Computed values

- perovskite-type Rh3TbB: r2SCAN meta-GGA volume-normalised absorption cross-section of a small spherical particle in water over 400–700 nm 10 μm²/μm³, volume-normalised absorption cross-section of a small spherical particle in water over 700–1350 nm 3.5 μm²/μm³
- Sc3Zr3RhTe2 (P-62m): r2SCAN meta-GGA bare plasma frequency ωpl 2.90 eV, Fermi-surface rms average of vF 3.28 ×10⁵ m/s, resistivity–mean free path product (ρλ) 19.7 ×10⁻¹⁶ Ω m², plasma frequency along the direction where it is lowest 1.76 eV, max. plasma freq. 4.37 eV, resistivity–mean free path product along the best axis 8.84 ×10⁻¹⁶ Ω m²
- monoclinic ErTbRb2Se4 (P2/m, monoclinic): r2SCAN+rVV10 density-of-states mass of conduction electrons 1.2 m_e, effective density of states at the conduction band edge at 300 K 3.2e+19 per cm³, energy difference between the first and second conduction bands 0.00 eV, hole eff. mass 0.70 m_e, m*_DOS,h 1.4 m_e, valence-band effective DOS at 300 K 4.2e+19 per cm³
- Mn4Pt15Sn (P4/mmm): r2SCAN meta-GGA net spin moment 0.9 μB/atom
- orthorhombic WCaON2 (Pmc2_1, orthorhombic): HSE06 hybrid DFT calculated lowest direct bandgap 2.64 eV, bandgap calculated with spin–orbit coupling (SOC) 2.39 eV, calculated minimum direct band gap with spin-orbit coupling 2.61 eV
- Ni5GeP (P4/mmm): r2SCAN meta-GGA average Bader charge of Ni 0.04 e, average Bader charge of Ge 0.15 e, average Bader charge of P -0.35 e
- FrAg2AuS2 (C2/m): HSE06 hybrid DFT calculated band gap Eg 2.6 eV
- trigonal U2MgBa3O9 (P-3m1, trigonal): r2SCAN+U bulk modulus divided by modulus of rigidity 1.94, vl 5.15 km s⁻¹, S-wave velocity VS 2.85 km s⁻¹, average acoustic velocity 3.17 km s⁻¹, Debye temp. 378 K, minimum lattice contribution to the thermal conductivity 0.96 W/(m·K)
- NbW3Mo2 (Imma): r2SCAN meta-GGA imaginary part of the dielectric constant due to interband transitions at 0.5 eV 24, imaginary part of the dielectric constant due to interband transitions at 0.75 eV 20, imaginary part of the dielectric constant due to interband transitions at 1 eV 28, imaginary part of the dielectric constant due to interband transitions at 1.25 eV 33, imaginary part of the dielectric constant due to interband transitions at 1.5 eV 32, imaginary part of the dielectric constant due to interband transitions at 2 eV 25
- orthorhombic Ga2Nb3Ta (Cmmm, orthorhombic): r2SCAN meta-GGA Ta 5d electron count per atom (filled states) 4.0, barycentre of the filled part of the Ta 5d band referenced to the Fermi energy -2.00 eV, Nb 4d electron count per atom (filled states) 4.3, barycentre of the filled part of the Nb 4d band referenced to the Fermi energy -2.16 eV, Ga 4s electron count per atom (filled states) 1.0, barycentre of the filled part of the Ga 4s band referenced to the Fermi energy -7.24 eV
- Ag7BiSe6 (R3): r2SCAN meta-GGA principal component of the electric field gradient at the bismuth site -2.92 ×10²¹ V/m², Bi quadrupolar asymmetry parameter ηQ 0.00, absolute value of the nuclear quadrupole coupling constant of bismuth 29.8 MHz, maximum bismuth nuclear quadrupole resonance (NQR) frequency 4.96 MHz
- hexagonal AgBaAs (P-6m2, hexagonal): r2SCAN+SOC valence-band spin splitting 0.00 meV, CB spin splitting 0.00 meV